Computed values

[LAK on r²SCAN geometries] In-Ga-O in the amorphous phase (In:Ga at. ratio 1:1), In atom (bonded to 5 O; 3.87 Å from the defect) at an O vacancy holding one H (charge -1; as H on metal; the missing O was bonded to 2 In and 1 Ga; nearest metals Ga at 1.5 Å, In at 1.8 Å, In at 2.3 Å, Ga at 3.0 Å and Ga at 3.3 Å) (remark: such values missed their lab check, which had only other elements; a learned potential made the glass; it may ionize in a larger cell; metals trap two of the electrons, and in HSE06 such forms are almost never as stable as charge +1): quadrupole coupling C_Q of ¹¹⁵In = 291 MHz
[LAK on r²SCAN geometries] amorphous In-Ga-Zn oxide (In:Ga:Zn = 4:1:1), In atom (bonded to 6 O at 2.13 to 2.35 Å), defect-free, quenched sample 7 (remark: such values missed their lab check, which had only other elements; a learned potential made the glass): quadrupole coupling C_Q of ¹¹⁵In = -121 MHz
[r2SCAN] In-Zn-O in the amorphous phase (In:Zn at. ratio 1:1), In atom (bonded to 5 O; 2.84 Å from the defect) at interstitial H (charge +1; as a hydroxyl; nearest metals In at 2.6 Å, In at 2.7 Å, In at 2.7 Å, In at 2.8 Å and In at 2.9 Å) (remark: such values missed their lab check, which had only other elements; a learned potential made the glass): quadrupole coupling C_Q of ¹¹⁵In = -239 MHz, field-gradient asymmetry η = 0.80
[LAK on r²SCAN geometries] In-Ga-O in the amorphous phase (In:Ga at. ratio 3:1), In atom (bonded to 6 O at 2.09 to 2.31 Å), defect-free, quenched sample 7 (remark: such values missed their lab check, which had only other elements; a learned potential made the glass): quadrupole coupling C_Q of ¹¹⁵In = -221 MHz
[HSE06 on r²SCAN geometries] In-Zn-O in the amorphous phase (In:Zn at. ratio 2:1), In atom (bonded to 5 O; 2.58 Å from the defect) at two interstitial H from a split H2 (charge 0; as one H on metal and a hydroxyl; the metals nearest to either H are Zn at 1.6 Å, Zn at 1.7 Å, In at 2.6 Å, Zn at 2.6 Å and In at 2.6 Å) (remark: such values missed their lab check, which had only other elements; a learned potential made the glass): quadrupole coupling C_Q of ¹¹⁵In = -393 MHz
[LAK on r²SCAN geometries] In-Zn-O in the amorphous phase (In:Zn at. ratio 5:1), In atom (bonded to 6 O at 2.04 to 2.44 Å), defect-free, quenched sample 7 (remark: such values missed their lab check, which had only other elements; a learned potential made the glass): quadrupole coupling C_Q of ¹¹⁵In = -365 MHz
[HSE06 on r²SCAN geometries] amorphous In-Ga-Zn-O (In:Ga:Zn = 3:2:1), In atom (bonded to 6 O; 3.64 Å from the defect) at interstitial H (charge -1; as H on metal; nearest metals Ga at 1.7 Å, In at 2.1 Å, In at 2.1 Å, In at 2.9 Å and Ga at 3.2 Å) (remark: such values missed their lab check, which had only other elements; a learned potential made the glass; usually not the lowest form at this charge): quadrupole coupling C_Q of ¹¹⁵In = -226 MHz
[HSE06 on r²SCAN geometries] In-Ga-O in the amorphous phase (In:Ga at. ratio 2:1), In atom (bonded to 6 O; to 5 O without the defect; 3.58 Å from the defect) at an O vacancy (charge +2; the missing O was bonded to 2 In and 1 Ga; nearest metals Ga at 1.9 Å, In at 2.5 Å, In at 2.8 Å, In at 3.2 Å and In at 3.6 Å) (remark: such values missed their lab check, which had only other elements; a learned potential made the glass; includes a lasting rearrangement of the glass): quadrupole coupling C_Q of ¹¹⁵In = -100 MHz
[HSE06 on r²SCAN geometries] amorphous In2O3, In atom (bonded to 5 O; to 4 O without the defect; 3.25 Å from the defect) at an O vacancy holding one H (charge -1; as H on metal; the missing O was bonded to 3 In; nearest metals In at 1.7 Å, In at 1.9 Å, In at 2.2 Å, In at 3.3 Å and In at 3.7 Å) (remark: such values missed their lab check, which had only other elements; a learned potential made the glass; the structure isn't a minimum in HSE06; it may ionize in a larger cell; metals trap two of the electrons, and in HSE06 such forms are almost never as stable as charge +1): quadrupole coupling C_Q of ¹¹⁵In = -175 MHz
[HSE06 on r²SCAN geometries] In-Ga-O in the amorphous phase (In:Ga at. ratio 1:2), In atom (bonded to 6 O; 3.27 Å from the defect) at interstitial H (charge +1; as a hydroxyl; nearest metals Ga at 2.3 Å, Ga at 2.4 Å, In at 2.5 Å, Ga at 3.0 Å and In at 3.0 Å) (remark: such values missed their lab check, which had only other elements; a learned potential made the glass): quadrupole coupling C_Q of ¹¹⁵In = -125 MHz
[HSE06 on r²SCAN geometries] amorphous In-Ga-Zn-O (In:Ga:Zn = 1:3:6), In atom (bonded to 4 O; 3.02 Å from the defect) at an O vacancy holding two H (charge +2; as one H on metal and a hydroxyl; the missing O was bonded to 4 Zn; nearest metals Zn at 1.8 Å, Zn at 2.1 Å, Zn at 2.7 Å, Zn at 2.9 Å and Ga at 3.5 Å) (remark: such values missed their lab check, which had only other elements; a learned potential made the glass; the sign means little, as η is near 1): quadrupole coupling C_Q of ¹¹⁵In = -323 MHz
[LAK on r²SCAN geometries] amorphous In-Ga-Zn-O (In:Ga:Zn = 10:1:1), In atom (with a share of the trapped electrons; neighbours O at 2.12, 2.12, 2.23 and 2.23 Å; nearest metal In at 2.88 Å; 3.61 Å from the defect) at an O vacancy (charge 0; the missing O was bonded to 3 In; nearest metals In at 2.1 Å, In at 2.2 Å, In at 2.8 Å, In at 3.6 Å and In at 3.6 Å) (remark: such values missed their lab check, which had only other elements; a learned potential made the glass; it may ionize in a larger cell; includes a lasting rearrangement of the glass): quadrupole coupling C_Q of ¹¹⁵In = 243 MHz, field-gradient asymmetry η = 0.64
[HSE06 on r²SCAN geometries] amorphous In-Ga oxide (In:Ga = 1:5), In atom (bonded to 6 O; 3.59 Å from the defect) at an O vacancy (charge +2; the missing O was bonded to 3 Ga; nearest metals Ga at 1.9 Å, Ga at 2.2 Å, Ga at 2.8 Å, Ga at 3.0 Å and Ga at 3.3 Å) (remark: such values missed their lab check, which had only other elements; a learned potential made the glass; includes a lasting rearrangement of the glass): quadrupole coupling C_Q of ¹¹⁵In = -234 MHz
[LAK on r²SCAN geometries] amorphous In-Ga-Zn-O (In:Ga:Zn = 1:4:1), In atom (bonded to 5 O; to 4 O without the defect; 3.35 Å from the defect) at an O vacancy with one H 3.1 Å away (charge -1; as H on metal; the missing O was bonded to 3 Ga; the metals nearest to the vacant site are Ga at 1.6 Å, Ga at 2.3 Å, Ga at 2.6 Å, Ga at 3.0 Å and Zn at 3.2 Å) (remark: such values missed their lab check, which had only other elements; a learned potential made the glass; it may ionize in a larger cell; metals trap two of the electrons, and in HSE06 such forms are almost never as stable as charge +1; includes a lasting rearrangement of the glass): quadrupole coupling C_Q of ¹¹⁵In = -133 MHz
[r2SCAN] amorphous In-Ga-Zn-O (In:Ga:Zn = 3:1:1), In atom (neighbours O at 2.16, 2.22, 2.29, 2.30 and 2.36 Å; H at 1.80 Å; nearest metal In at 3.29 Å; 1.8 Å from the defect) at interstitial H (charge -1; as H on metal; nearest metals In at 1.8 Å, In at 2.2 Å, In at 2.8 Å, Ga at 3.6 Å and In at 3.6 Å) (remark: such values missed their lab check, which had only other elements; a learned potential made the glass; the structure isn't a minimum in HSE06; usually not the lowest form at this charge; includes a lasting rearrangement of the glass): quadrupole coupling C_Q of ¹¹⁵In = -320 MHz, field-gradient asymmetry η = 0.55
[HSE06 on r²SCAN geometries] amorphous In-Ga-Zn-O (In:Ga:Zn = 1:2:1), In atom (bonded to 5 O; 2.61 Å from the defect) at interstitial H (charge +1; as a hydroxyl; nearest metals Zn at 2.4 Å, Ga at 2.4 Å, In at 2.6 Å, In at 2.6 Å and In at 2.7 Å) (remark: such values missed their lab check, which had only other elements; a learned potential made the glass): quadrupole coupling C_Q of ¹¹⁵In = -168 MHz
[LAK on r²SCAN geometries] amorphous In-Ga-Zn oxide (In:Ga:Zn = 2:1:1), In atom (with a share of the trapped electrons; neighbours O at 2.09, 2.10, 2.21, 2.32 and 2.49 Å; nearest metal In at 2.89 Å; 4.07 Å from the defect) at interstitial H (charge -1; as a hydroxyl; nearest metals Zn at 2.6 Å, In at 2.7 Å, In at 3.0 Å, In at 3.1 Å and In at 3.1 Å) (remark: such values missed their lab check, which had only other elements; a learned potential made the glass; metals trap two of the electrons, and in HSE06 such forms are almost never as stable as charge +1; includes a lasting rearrangement of the glass): quadrupole coupling C_Q of ¹¹⁵In = 267 MHz, field-gradient asymmetry η = 0.58
[LAK on r²SCAN geometries] amorphous In-Zn oxide (In:Zn = 1:2), In atom (bonded to 5 O; 3.39 Å from the defect) at an O vacancy (charge +2; the missing O was bonded to 1 In and 3 Zn; nearest metals Zn at 1.8 Å, In at 2.5 Å, Zn at 2.5 Å, Zn at 2.6 Å and In at 3.3 Å) (remark: such values missed their lab check, which had only other elements; a learned potential made the glass; includes a lasting rearrangement of the glass): quadrupole coupling C_Q of ¹¹⁵In = 240 MHz
[HSE06 on r²SCAN geometries] amorphous In-Ga-Zn oxide (In:Ga:Zn = 2:3:1), In atom (bonded to 5 O; 3.00 Å from the defect) at an O vacancy (charge +2; the missing O was bonded to 1 In, 1 Ga and 1 Zn; nearest metals Zn at 2.3 Å, In at 2.4 Å, Ga at 2.6 Å, In at 3.0 Å and In at 3.2 Å) (remark: such values missed their lab check, which had only other elements; a learned potential made the glass; includes a lasting rearrangement of the glass; the sign means little, as η is near 1): quadrupole coupling C_Q of ¹¹⁵In = 123 MHz
[LAK on r²SCAN geometries] amorphous In-Ga-Zn oxide (In:Ga:Zn = 1:3:2), In atom (neighbours O at 2.07, 2.14, 2.14 and 2.21 Å; H at 1.84 Å; nearest metal Ga at 2.98 Å; 1.84 Å from the defect) at interstitial H (charge -1; as H on metal; nearest metals In at 1.8 Å, In at 2.3 Å, Ga at 2.4 Å, Ga at 2.7 Å and Ga at 3.1 Å) (remark: such values missed their lab check, which had only other elements; a learned potential made the glass; usually not the lowest form at this charge; includes a lasting rearrangement of the glass): quadrupole coupling C_Q of ¹¹⁵In = 181 MHz, field-gradient asymmetry η = 0.70
[LAK on r²SCAN geometries] amorphous In-Ga-Zn-O (In:Ga:Zn = 2:1:2), In atom (bonded to 6 O; to 5 O without the defect; 2.68 Å from the defect) at interstitial H (charge +1; as a hydroxyl; nearest metals Ga at 2.5 Å, Ga at 2.5 Å, Zn at 2.6 Å, In at 2.7 Å and In at 2.7 Å) (remark: such values missed their lab check, which had only other elements; a learned potential made the glass; includes a lasting rearrangement of the glass): quadrupole coupling C_Q of ¹¹⁵In = 176 MHz
[r2SCAN] In-Zn-O in the amorphous phase (In:Zn at. ratio 1:5), In atom (with a share of the trapped electrons; neighbours O at 2.13, 2.20, 2.24, 2.39 and 2.42 Å; nearest metal Zn at 2.60 Å; 3.0 Å from the defect) at interstitial H (charge -1; as a hydroxyl; nearest metals Zn at 2.5 Å, Zn at 2.5 Å, Zn at 2.6 Å, Zn at 2.7 Å and In at 2.9 Å) (remark: such values missed their lab check, which had only other elements; a learned potential made the glass; it may ionize in a larger cell; metals trap two of the electrons, and in HSE06 such forms are almost never as stable as charge +1; includes a lasting rearrangement of the glass): quadrupole coupling C_Q of ¹¹⁵In = -230 MHz, field-gradient asymmetry η = 0.37